Computed values

Within DFT (r2SCAN), Al4N3P (No. 156) (under 9 GPa pressure) is found to have a D(E) averaged from about 0.2 eV below to about 0.2 eV above EF of 0.037 states/eV per atom.
Within DFT (r2SCAN), intermetallic WNi3Zn2 (No. 123) is found to have a D(E) averaged from about 0.2 eV below to about 0.2 eV above EF of 0.514 states/eV per atom.
Within DFT (PBEsol), intermetallic ScHfRuFe (No. 216) is found to have a D(E) averaged from about 0.2 eV below to about 0.2 eV above EF of 0.884 states/eV per atom, an average Fermi velocity of 3.688 10⁵ m/s, a shear modulus (VRH average) of 78.61 GPa, a modulus of elasticity (Hill average) of 204.7 GPa, an elastic stiffness c11 of 311.9 GPa and an elastic stiffness c12 of 102.6 GPa.
Within hybrid DFT (HSE06), intermetallic V5Pt3 (No. 115) is found to have a D(E) averaged from about 0.2 eV below to about 0.2 eV above EF of 0.589 states/eV per atom.
Within WC, intermetallic NbPt3 (No. 221) is found to have a D(E) averaged from about 0.2 eV below to about 0.2 eV above EF of 1.369 states/eV per atom and an average Fermi velocity of 2.500 10⁵ m/s.
Within DFT (r2SCAN), ε-FeSi-type nickel monosilicide is found to have a D(E) averaged from about 0.2 eV below to about 0.2 eV above EF of 0.313 states/eV per atom.
Within vdW-DF3-opt1, RhCuAs (F-43m) is found to have a D(E) averaged from about 0.2 eV below to about 0.2 eV above EF of 0.663 states/eV per atom, an average Fermi velocity of 5.890 10⁵ m/s, a shear modulus (VRH average) of 20.31 GPa, a modulus of elasticity (Hill average) of 58.42 GPa, an elastic stiffness c11 of 168.0 GPa and an elastic stiffness c12 of 151.9 GPa.
intermetallic BaSrCd2Zn2 (No. 164) was studied in hybrid DFT (HSE06) (remark: doubtful), where its D(E) averaged from about 0.2 eV below to about 0.2 eV above EF equals 0.760 states/eV per atom.